DFT results

diamond cubic elemental silicon (Fd-3m), substitutional gold atom adjacent to manganese at an interstitial site, charge 0, spin 2, about Cs symmetry, nucleus: Si with 3 Si at 2.33 to 2.38 Å, 1 Au at 2.47 Å and 1 Mn at 2.73 Å, 2.73 Å from the atom with the most spin, mean of 2 alike | r2SCAN on HSE06 geometries (remark: sensitive to the k-mesh; the isotropic part lacks core polarization) | isotropic ²⁹Si hyperfine parameter A_iso: 16.8 MHz | silicon-29 dipolar hyperfine coupling constant (A∥ − A_iso)/2: 4.03 MHz
4H-SiC (P63mc), P on Si's site next to vanadium (V, which isn't a vacancy) on Si's site, 4H polytype, charge 0, spin 1, on the quasi-cubic site of Si and the quasi-cubic site of Si, about C1 symmetry, nucleus: Si with 4 C at 1.85 to 1.90 Å, 3.09 Å from the atom with the most spin | DD-PBE0 on HSE06 geometries (remark: the isotropic part lacks core polarization) | isotropic ²⁹Si hyperfine parameter A_iso: -16.9 MHz | silicon-29 dipolar hyperfine coupling constant (A∥ − A_iso)/2: -1.11 MHz
beta-trisilicon tetranitride, hafnium replacing silicon adjacent to hafnium replacing silicon, charge -1, spin 1/2, about C1 symmetry, nucleus: Si with 4 N at 1.68 to 1.74 Å, 3.24 Å from the atom with the most spin | DD-PBE0 on HSE06 geometries (remark: the isotropic part lacks core polarization) | isotropic ²⁹Si hyperfine parameter A_iso: -6.33 MHz | silicon-29 dipolar hyperfine coupling constant (A∥ − A_iso)/2: -0.55 MHz
zinc-blende SiGe, tin replacing germanium adjacent to a silicon vacancy, an ordered alloy, charge -1, spin 1/2, about Cs symmetry, nucleus: Si with 3 Ge at 2.39 to 2.45 Å and 1 Sn at 2.73 Å, 4.29 Å from the atom with the most spin, mean of 2 alike | r2SCAN on HSE06 geometries (remark: sensitive to the k-mesh; the isotropic part lacks core polarization) | isotropic ²⁹Si hyperfine parameter A_iso: -75.4 MHz | silicon-29 dipolar hyperfine coupling constant (A∥ − A_iso)/2: -9.64 MHz